First-principles data

| Compound | Symmetry | System | Functional | Remark | Result |
|---|---|---|---|---|---|
| bare CoSi2(111), ending in a Si-Co-Si trilayer | - | N atom (bonded to N, and to Co of the surface) of intact adsorbed N2, coverage 0.91 per nm² | r²SCAN ΔSCF on r²SCAN+rVV10 geometries | not checked against measurements | N 1s core-level shift (CLS) in binding energy from N bonded to N in the free N2 molecule, after addition of the adsorbate-free work function -4.12 eV; nitrogen 1s binding energy shift excluding final-state relaxation (measured from N bonded to one neighbouring N in N2 vapour, aligned to the vacuum level by adding the adsorbate-free work function) 1.38 eV; N 1s binding-energy shift due to final-state effects (relative to N bonded to N in N2 gas, with the adsorbate-free surface's work function added) -5.50 eV |
| bare Ru(0001) | - | N atom (in C2H6N; bonded to 2 C, and to 2 Ru of the surface) of reacted Sn(NMe2)4 (split into C6H18N3Sn (on Ru) and C2H6N (on Ru)), coverage 0.99 per nm² | r²SCAN ΔSCF on r²SCAN+rVV10 geometries | not checked against measurements; other products may be lower | N 1s binding energy shift with respect to N bound to 2 C and one Sn in gas-phase TDMASn after adding the work function of the adsorbate-free surface 0.09 eV; ΔE_initial(N 1s) relative to N bonded to 2 C and Sn in Sn(NMe₂)₄(g), after adding the work function Φ of the adsorbate-free surface 2.69 eV; final-state (screening) part of the N 1s shift (relative to N bonded to 2 C and Sn in gaseous Sn(NMe2)4, after adding the adsorbate-free surface's work function) -2.60 eV |
| bare β-Si3N4(0001) | - | N atom (bonded to 2 C and Hf, and to Si of the surface; one of 3 alike) of intact adsorbed Hf(NMe2)4, coverage 0.67 per nm² | HSE06 ΔSCF on r²SCAN+rVV10 geometries | not checked against measurements; the surface is metastable, as it has a lower form; partly dissociated, with a bond stretched by over 18% | N 1s CLS vs. the N site with one Hf and 2 C as bonded neighbours in gas-phase TDMAHf 1.71 eV |
| a-SiO2 (4.1 OH/nm²) | - | N atom (in C3H8HfN; bonded to 2 C and Hf) of the adsorbed product of the step O-H* + (O)2Hf(NEtMe)2* → (O)3Hf(NEtMe)* + HNEtMe (earlier: Hf(NEtMe)4 binds at O-H and loses NEtMe as HNEtMe, then the grafted group loses NEtMe as HNEtMe to another O-H), θ = 0.69 nm⁻² | PBEsol ΔSCF on r²SCAN+rVV10 geometries | not checked against measurements; one small patch, and a learned potential made the glass; the surface is metastable, as it has a lower form; the product may have lower forms | N 1s core-level shift relative to N bonded to 2 C and one Hf in gas-phase Hf(NEtMe)4 0.89 eV |
| bare Ir(111) | - | N atom (in C2H6N; bonded to 2 C, and to 2 Ir of the surface) of the adsorbed product of the step Hf(NMe2)4 → Hf(NMe2)3* + NMe2*, coverage 0.98 per nm² | RPBE ΔSCF on r²SCAN+rVV10 geometries | not checked against measurements; the product may have lower forms | N 1s core-level shift (CLS) referenced to N with 2 C and one Hf as neighbors in the free Hf(NMe2)4 molecule, with the adsorbate-free substrate's work function added 1.18 eV |
| wurtzite aluminium nitride | - | Sr_Al defect, charge -1, atom: N with 3 Al at 1.82 Å and 1 Sr at 2.30 Å, 2.3 Å from the defect | HSE06 ΔSCF on r²SCAN geometries | such values missed their lab check | N 1s core-level shift (CLS) referenced to the ideal bulk crystal -1.63 eV |
| hydroxyl-covered monoclinic HfO2(-111) with OH densities of 2.3 nm⁻² (terminal) and 2.3 nm⁻² (bridging) | - | N atom (bonded to 2 H and C, and to Hf of the surface; donating an H bond to O) of intact adsorbed BuNH2, θ = 0.76 nm⁻² | HSE06 ΔSCF on r²SCAN+rVV10 geometries | not checked against measurements | core-level N 1s binding-energy shift (relative to N bonded to 2 H and C in gaseous BuNH2) -0.18 eV |
| 4H-carborundum | P63mc | (F_i + N_C) complex, 4H polytype, charge 0, on the C site with 4 Si at 1.89 Å, atom: N with 4 Si at 1.82 to 2.02 Å and 1 F at 2.21 Å, part of the defect | r²SCAN ΔSCF | such values missed their lab check | N 1s core-level binding energy shift relative to substitutional N on the C site in charge state +1 -0.98 eV; initial-state contribution to the N 1s core-level shift relative to substitutional N on the C site in charge state +1 -1.00 eV; final-state relaxation contribution to the N 1s BE shift (reference: N on the C sublattice at charge +1) 0.02 eV |
| Si3N4 on the polar planes of GaN | - | N atom (bonded to 3 Si at 1.72 to 1.80 Å; 3.0 Å from the defect's centre; 4.2 Å into the amorphous Si3N4 from the interface at the Ga face (0001) of GaN) at an N vacancy (charge -1; 5.1 Å into the amorphous Si3N4 from the interface at the Ga face (0001) of GaN) in a stack | r²SCAN ΔSCF on HSE06 geometries | atoms' shifts narrowly missed their lab check; one small model of the interface; includes a wider rearrangement of the stack | E_B(N 1s, with defect) − E_B(N 1s, same atom without defect) -0.93 eV |
| hydroxylated anatase TiO2(001), with 4.7 terminal OH per nm² | - | N atom (in C6H19N2Si, which has no bond to the surface; bonded to H, 2 C and Si; donating an H bond to O) of reacted SiMe2(NMe2)2 (turned into C6H19N2Si (with H from the slab, with no bond to the surface)), coverage 0.78 per nm² | HSE06 ΔSCF on r²SCAN+rVV10 geometries | not checked against measurements; the real surface's full reconstruction is left out; other products may be lower | nitrogen 1s core-level shift (CLS) vs. the N atom with 2 C and one Si as nearest neighbours in the free SiMe2(NMe2)2 molecule 2.75 eV |
| wurtzite GaN | P63mc | interstitial H next to interstitial H, charge 0, atom: N with 4 Ga at 1.94 to 1.98 Å, 2.2 Å from the defect | r²SCAN ΔSCF | such values missed their lab check | N 1s core-level shift (CLS) referenced to the ideal bulk crystal -0.10 eV; initial-state contribution to the N 1s core-level shift relative to the perfect crystal -0.07 eV; final-state term of the N 1s CLS (referenced to the defect-free bulk) -0.03 eV |
| bare (110) face of RuAl | - | N atom (bonded to 2 C and Zr, and to Ru of the surface; one of 2 alike) of intact adsorbed Zr(NMe2)4, θ = 1.00 nm⁻² | r²SCAN ΔSCF on r²SCAN+rVV10 geometries | not checked against measurements | ΔBE(N 1s) vs. N bonded to 2 C and Zr in Zr(NMe2)4(g), after adding the work function Φ of the adsorbate-free surface 0.34 eV; initial-state part of the N 1s shift (relative to N bonded to 2 C and Zr in gaseous Zr(NMe2)4, after adding the adsorbate-free surface's work function) 2.48 eV; final-state (screening) part of the N 1s shift (relative to N bonded to 2 C and Zr in gaseous Zr(NMe2)4, after adding the adsorbate-free surface's work function) -2.14 eV |